Computed values

With HSE06 hybrid DFT, we obtain for Ba2CaUO6 (P21/c) a theoretical direct band gap of 4.15 eV.